Pb4SnS3Se2 (Cm, monoclinic), (010) slab, film thickness 8.4 Å by HSE06 => computed minimum vertical band gap 1.862 eV
Pd2Ag5 (C2/m, monoclinic) by EAM (force field) => B_0 115 GPa
BaMg2FeH8 (P-3m1, trigonal), (10-10) slab, film thickness 3.9 Å by HISS => computed E_gap 4.28 eV
MnCo2Sn (P4/mmm, tetragonal) by r²SCAN+rVV10 => N(E) within ~0.4 eV of E_F 0.699 states/eV per atom, spin polarisation near the Fermi level -7.18 %, largest local magnetic moment (spin contribution) 3.455 μ_B; vs lab value: MnCo2Sn (L2_1, Fm-3m): ordered moment = 3.6 μB (for Mn)
Hf2TaMoSi2 (Pmn2_1, orthorhombic), (100) slab, film thickness 7.0 Å by PBEsol => specific surface energy 2.91 J/m²
Ba3Pt7Cu2 (R-3m, rhombohedral), V(Pt)^{×} center (7-fold site), 36-atom supercell by PBEsol => N(E) within ~0.4 eV of E_F 0.441 states/eV per atom
V12Cr2FeRu (I4/mmm, tetragonal) by r2SCAN => cell volume per atom 12.7 Å³ per atom
ScPdGa (P-6m2), (11-20) surface, 8.7 Å film by r2SCAN => N(E) within ~0.2 eV of E_F 0.646 states/eV per atom
PdCu2Al (F-43m, cubic) by r2SCAN => lattice parameter along the a axis 5.920 Å, crystal density 8.338 g/cm3, ⟨d_NN⟩ 2.564 Å, minimum distance between any two atoms 2.564 Å
Dy3PdIn5 (P-62m, hexagonal) by MACE-MPA-0 (machine-learned potential) => B_0 61 GPa
SrZn2F6 (P-31m), (11-20) surface, 5.3 Å film by HISS => computed minimum vertical band gap 7.998 eV
CuCoCl3I (P1, triclinic) by MACE-MPA-0 (machine-learned potential) => cell volume per atom 31.8 Å³ per atom
Nb5PdSe8 (Pm, monoclinic), mid pair by PET-OMat-S (machine-learned potential) => pair binding energy (negative = bound) 0.054 eV
BaAgAsTe3 (P21/m), (110) surface, 7.8 Å film by r2SCAN => specific surface energy 0.26 J/m²
Ag2Al (C2/c), (100) surface, 7.1 Å film by PBEsol => WF 4.39 eV
Cd3ZnSSe3 (Pm, monoclinic), V(S)^{×} center, 32-atom simulation cell, with respect to the elemental phases by optB88-vdW (remark: doubtful: it includes the strain energy of another functional's geometry) => ΔE_f 2.69 eV
δ-Pd2Al3, Ag(Pd) center, 1 of 18 replaced by PBEsol => energy of substitution 1.72 eV
CrRh5 (Cmmm, orthorhombic), (010) slab, film thickness 22.4 Å by r2SCAN => magnetic moment 0.17 Bohr magnetons per atom
CrW5B8 (C2, monoclinic) by BEEF-vdW => magnetic moment 0.05 Bohr magnetons per atom
Y2Pt3PdGa2 (P3m1, trigonal), Ga(Pd)^{×} center, 32-atom supercell by PBEsol => N(E) within ~0.4 eV of E_F 0.465 states/eV per atom
RbCrCl3 (C2/c, monoclinic), H(i)^{×} center, 40-atom simulation cell, with respect to the elemental phases by LDA (remark: not the ground state; doubtful: it includes the strain energy of another functional's geometry) => ΔE_f 0.19 eV
NbRhAu (I4mm, tetragonal), Rh(Au)^{×} center, 27-atom simulation cell, with respect to the elemental phases by OFR2 (remark: doubtful: it includes the strain energy of another functional's geometry) => ΔE_f -0.14 eV
Pb3S2Se (Immm, orthorhombic) by LAK (remark: doubtful: it includes the strain energy of another functional's geometry) => E_form -0.75 eV/atom
Cu2ZnSnSSe3 (P1), Cl substituting for S, 1 in 4 by HSE06 => computed HOMO-LUMO gap 0.000 eV